PBEsol + non-self-consistent spin-orbit coupling on rescaled r2SCAN geometries run on RuSi (space group Pm-3m), freestanding (110) thin film (t = 1.24 nm), d = 6 ML, current parallel to [1-10], T = 300 K (remark: not checked against measurements) finished: ballistic conductance per width = 6.92 G₀/nm, ballistic conductance per cross-sectional area = 0.434 ×10¹⁵ S/m², ratio to the bulk's ballistic conductance per area = 1.01, ratio to the bulk's conductivity (at the same constant relaxation time) = 0.725
DFT-PBEsol run on TiO2:Zn (rutile, 2 Zn_Ti + 2 V_O in 8 f.u.), energetically most favorable arrangement found, no external stress, P1 space group, axes of the rutile parent cell with a ≤ b, single-domain fixed-cell response at 0 K (remark: the same calculation in r2SCAN+rVV10 missed its lab check; the rutile cell is probably only metastable; the cell is polar, so this may be a frozen ferroelectric's response; undoped rutile TiO2 comes out much too soft) finished: permittivity between fields of ±1 MV/cm (along a) = 36.8, polarization induced by 1 MV/cm (along a, in the stiffer sense) = 3.15 μC/cm², energy density stored at 1 MV/cm (along a, in the stiffer sense) = 1.56 J/cm³, polarization induced by 1 MV/cm (along a, in the softer sense) = 3.20 μC/cm², energy density stored at 1 MV/cm (along a, in the softer sense) = 1.59 J/cm³
CCSD(T)//PBE0-D3(BJ) run on gas-phase reaction SiMeCl3 + HF → SiFCl3 + CH4 (remark: not checked against measurements; the barrier from the reactants' complex may be much higher) finished: activation enthalpy at 298 K (one step, from separated reactants) = 179.9 kJ/mol
r2SCAN+rVV10 run on MeOH adsorbed on a free monolayer of WSe2, associative (non-dissociative) adsorption at 0.66 nm⁻² finished: net Bader charge on the adsorbate = -0.01 e, vacuum level shift on adsorption = -0.15 eV
B3LYP-D4/C-PCM run on aqueous cleavage of the Si-Cl bond of Si(OSiH3)(OH)2-Cl (a cluster model of SiO2 with leftover Cl) by acid hydrolysis with H3O⁺, 3 additional explicit H₂O, etchant at 1 mol L⁻¹, associative reaction path (remark: this method missed its lab check; probably too high, as the hydronium must stay beside the bond) finished: Gibbs energy rise at 25 °C (between the two points that set ωB97M-V's barrier) = 64.3 kJ/mol
scalar-relativistic LDA run on an isolated pair of neutral Ba atoms, lowest electronic state found, relative to the separate atoms (remark: not checked against measurements) finished: interaction energy (0.35 Å apart) = 10883.9 eV, interaction energy (0.4 Å apart) = 7503.9 eV, interaction energy (0.45 Å apart) = 5357.8 eV, interaction energy (0.5 Å apart) = 3820.6 eV, interaction energy (0.6 Å apart) = 2083.9 eV, interaction energy (0.7 Å apart) = 1267.4 eV
RPBE run on pseudomorphic Nb/Al(110) (remark: the same calculation in r2SCAN+rVV10 missed its lab check on wetting) finished: energy per atom to add monolayer 1 from the unstrained bulk metal (negative if it wets) = 0.74 eV, energy per atom to add monolayer 2 from the unstrained bulk metal = 0.09 eV, energy per atom to add monolayer 3 from the unstrained bulk metal = 0.19 eV, change in surface energy from the first monolayer, against the bulk metal = 1.02 J/m², binding energy per atom of the first monolayer against free atoms (positive if bound) = 5.64 eV, energy per atom to bury the first monolayer under the substrate's top layer = -1.27 eV
transition-state theory on r2SCAN+rVV10 run on Cu(111) (clean surface), reaction [C5H4N]* + Hf(NMe2)4 → NMe2* + [C5H4N]Hf(NMe2)3* (Hf(NMe2)4 = tetrakis(dimethylamido)hafnium) at a full inhibitor layer of pyridine (bound by pyridine → C5H4N* + ½ H2; 4.7 per nm²), 1.48 nm² slab cell, gas phase at 10 Pa (remark: not checked against measurements; a surface atom is drawn up, over an unknown barrier; from a constrained structure, not a true saddle; with estimated vibrations) finished: log10 of the prefactor of the reaction from the adsorbed state in s⁻¹ (250 °C) = 9.9, log10 of the rate constant of the reaction from the adsorbed state in s⁻¹ (250 °C) = -19.0
PBEsol on r2SCAN+rVV10 geometries run on Mo substituting for Nb at a (11-20)-oriented 180° domain wall in R3c LiNbO3, Y-type wall, q = +1, defect at (0, 0, 0) in the rhombohedral cell of the paraelectric parent, 82 Å² of wall per defect (remark: not checked against measurements) finished: barrier for the same area of wall without the defect = 0.172 eV
ωB97M-V/SMD//B3LYP-D4 run on Si–Si bond scission by H2F3⁻ in water for the silicon model cluster Si(SiH3)F2–SiH3, 3 additional explicit H₂O, etchant at 1 mol L⁻¹, associative reaction path (remark: this method missed its lab check) finished: electronic energy of the reactant complex relative to the separated reactants = -45.5 kJ/mol, electronic energy of the first intermediate relative to the separated reactants (adduct) = -65.8 kJ/mol, electronic energy of the second intermediate relative to the separated reactants (with the bond broken and a new group on the center) = -7.9 kJ/mol, electronic energy of the third transition state relative to the separated reactants (Si-F forms and 3 H transfers) = 6.5 kJ/mol, electronic energy of the product complex relative to the separated reactants = -200.5 kJ/mol
LDA on r2SCAN+rVV10 geometries run on isolated slab of 4 cation layers cleaved from bulk rutile TiO2 (P42/mnm) along the (110) plane, 2×1 in-plane cell, NH takes the place of 2 of the oxygen atoms per 38 Å² of each surface (remark: not checked against measurements; sensitive to the arrangement of H) finished: magnitude of the difference between its faces' vacuum levels = 0.00 eV
DFT-PBEsol run on 180° domain wall on (010) in polar orthorhombic (Pca21) HfO2, with polar layers in register and the tetragonal pattern intact, strained -3% biaxially in the plane normal to the polar axis (remark: not checked against measurements) finished: wall energy = 507.4 mJ/m², barrier for the whole wall to move one step (with oxygen staying in its cation tetrahedron) = 26.1 mJ/m², change in polarization across the wall (with oxygen staying in its cation tetrahedron) = 127.2 μC/cm²
r2SCAN+rVV10 run on GaN(10-10), outermost Ga atoms each bonded to one NH2, outermost N atoms each bonded to one H, reaction N-H* + HfCl4 → N-HfCl3* + HCl (first ligand exchange), 0.99 nm² slab cell finished: zero-point correction to the activation barrier (from the adsorbed state) = -0.04 eV, zero-point correction to the transition-state energy (relative to the separated reactants) = 0.02 eV, zero-point correction to the adsorption energy before reaction = 0.06 eV, zero-point correction to the reaction energy (from the separated reactants to the separated products) = -0.14 eV
PBE0-D3(BJ) run on gas-phase reaction WHCl4 → WCl3 + HCl finished: magnitude of the transition state's imaginary frequency = 465 cm-1, W-H distance in the transition state (breaking bond) = 2.484 Å, W-Cl distance in the transition state (breaking bond) = 2.717 Å, Cl-H distance in the transition state (forming bond) = 1.306 Å
harmonic transition-state theory on rev-vdW-DF2 run on the reaction Mo(CH2CHCH2)(CH2CHCH)* → Mo(CH2CHCH2)* + CH2CHCH* on Mo(110) (remark: this method missed its lab check on barriers; the barrier may be too low, as DFT didn't follow the whole path) finished: log10 of the forward rate constant in s⁻¹ (200 °C) = 3.7, log10 of the forward rate constant in s⁻¹ (300 °C) = 5.3, log10 of the forward rate constant in s⁻¹ (400 °C) = 6.4, log10 of the backward rate constant in s⁻¹ (300 °C, per site at unit coverages) = 5.1
r2SCAN with HSE06 band edges run on WO3 (space group P21/c), interstitial As, in the growth that favours it most, with chemical potentials relative to the elements of 0 eV for As (remark: a lower state may be missing; not checked against measurements) finished: formation energy with Fermi level at valence band top (charge +3) = -7.33 eV, formation energy with Fermi level in mid gap = -2.67 eV